ordered Ta₀.₈Nb₀.₂C (R3̄m, no. 166), B on the C site (site 2 of 3), 6.67% B doping | r²SCAN (remark: doubtful: the pseudopotential, basis or grid may have caused an error) | doped-site bond distance d_avg, averaged over the 6 nearest neighbours 2.245 Å
W₃Nb₂C₂N₃ (P3m1, no. 156) | PET-OMat-S (machine-learned potential) | formation enthalpy -0.48 eV per atom